Simulation summary

[r2SCAN] cubic Al1 Cs2 H6 Tl1 in Fm-3m, #225: formation energy = -0.20 eV/atom
[r2SCAN] tetragonal Pt3 Ti5 in P-4m2, #115: formation energy = -0.87 eV/atom